{"compound": "InP", "experiment": "band gap = 1.35 eV (300 K)", "method": "HSEsol", "calculated bandgap [eV]": 1.4}
{"compound": "fluorite-type SrCl2", "space_group": "Fm-3m", "experiment": "band gap = 7.5 eV", "method": "r2SCAN0", "calculated bandgap [eV]": 7.7}
{"compound": "LiGeCl₃", "space_group": "R3c", "method": "HSE", "calculated bandgap [eV]": 4.4}
{"compound": "BeGa₂S₄", "space_group": "I4̄2m", "method": "HSEsol", "calculated bandgap [eV]": 3.4}
{"compound": "KTaVCl₇", "space_group": "P4₂/mmc", "method": "r2SCAN+rVV10", "calculated bandgap [eV]": 0.6}
{"compound": "GeO₂", "space_group": "P6̄m2", "experiment": "GeO2 (rutile, P42/mnm): band gap = 4.68 eV", "method": "HSE", "calculated bandgap [eV]": 1.2}
{"compound": "NOBr", "space_group": "Pnma", "method": "an optimally tuned hybrid with spin-orbit coupling", "calculated bandgap [eV]": 4.0}
{"compound": "Ni₃Se₂S₄", "space_group": "P2₁/c", "method": "r²SCAN", "calculated bandgap [eV]": 0.4}
{"compound": "LaNiH₄", "space_group": "Cmcm", "method": "r²SCAN", "calculated bandgap [eV]": 0.0}
{"compound": "BPO₄", "space_group": "Cc", "method": "HSE", "calculated bandgap [eV]": 9.2}
{"compound": "SmPd2In", "space_group": "Fm-3m", "method": "GGA-PBE", "remark": "4f levels left out", "calculated bandgap [eV]": 0.0}
{"compound": "Rb₃AuC₄", "space_group": "R3̄m", "method": "an optimally tuned hybrid with spin-orbit coupling", "calculated bandgap [eV]": 5.2}